## Ag₃SiS₄ [I4̄2m]
r²SCAN results
ε_2^inter(3 eV): 0.80
ε_2^inter(5 eV): 6.0

## MnTlCs₂Br₆ [Fm3̄m]
r2SCAN+U+rVV10 results
PDOS(E_F) of thallium 6s orbitals per eV per atom of Tl: 0.48
PDOS(E_F) of thallium 6p orbitals per eV per atom of Tl: 0.023
PDOS(E_F) of manganese 3d orbitals per eV per atom of Mn: 0.14
PDOS(E_F) of bromine 4p orbitals per eV per atom of Br: 0.15

## RuCrF₆ [R3̄]
r2SCAN+U shifted to the HSE06 gap results
threshold energy for direct absorption of 1 per micrometer: 2.77 eV
theoretical absorption threshold measured from the band-gap energy: 0.06 eV
threshold energy for direct absorption of 10 per micrometer: 3.93 eV
direct-transition absorption coefficient α(589 nm): 0.00 per μm
theoretical maximum power conversion efficiency of a 0.5 μm thick solar cell from direct absorption: 4.5 %

## Cs2TcI4Br2 [C2/m]
r2SCAN+rVV10 shifted to the HSE06 gap results
n(0): 2.24
high-frequency dielectric constant: 5.00
index of refraction n for 589 nm light: 2.84
long-wavelength Δn: 0.177
birefringence at 589 nm: 0.933
threshold energy for direct absorption of 1 per micrometer: 2.09 eV

## InZnRhLa₂ [P2₁/m]
r²SCAN results
ε_2^inter(0.5 eV): 64
ε_2^inter(0.75 eV): 51
ε_2^inter(1 eV): 38
ε_2^inter(1.25 eV): 31
ε_2^inter(1.5 eV): 23
ε_2^inter(2 eV): 19

## Pt₂IrCo [R3m]
r²SCAN results
magnitude of m_s(Co) with SOC: 2.15 μ_B
magnitude of m_s(Ir) with SOC: 0.34 μ_B

## Ba2Pd7 [R-3m]
r²SCAN results
R at λ = 450 nm: 50 %
R at λ = 550 nm: 53 %
R at λ = 633 nm: 51 %
R at λ = 650 nm: 52 %

## Al₈Cu₄Y [I4/mmm]
r²SCAN results
closest Cu–Al contact distance: 2.54 Å
minimum Al–Al interatomic distance: 2.65 Å
closest Y–Al contact distance: 3.04 Å

## C₁₀H₇ClN₄ [P1̄]
r2SCAN+rVV10 shifted to the HSE06 gap results
principal refractive index at 589 nm (10° from a): 1.55
refractive index at 589 nm for light polarized at 36° to b: 2.07
index of refraction at 589 nm for light polarized 17° from the c-axis: 2.35

## FeCaSi₂ [P2₁/m]
r²SCAN results
atomic volume: 17 Å³ per atom

## CdCu₂Cs₃Br₉ [P3̄m1]
r2SCAN+U+rVV10 results
width of the photon-energy range with hyperbolic dispersion: 0.00 eV
interband ε_2 averaged over 800–2500 nm: 4.9

## AmCaLi₆O₆ [P3̄1c]
r²SCAN results
effective density of states in the valence band at 300 K: 1.2e+20 cm^-3
energy separation to the next valence band of the same spin: 0.24 eV
energy distance to the opposite-spin VBM: 1.82 eV

## CaNaBr₃ [R3̄]
r2SCAN+rVV10 results
m_e*: 0.35 mₑ

## Ba₂SiTe₂Se₂ [P2₁/m]
r2SCAN+rVV10 results
formation energy from the elements: -1.5 eV atom⁻¹

## YSc2Ag6 [C2/m]
r²SCAN results
formation energy from the elements: -0.2 eV atom⁻¹

## cristobalite-type boron phosphate [I4̄]
GW (G0W0 from r2SCAN) results
theoretical smallest direct band-gap energy E_g,dir: 11.52 eV
Z_VBM: 0.83
quasi-particle pole strength at the conduction band bottom: 0.88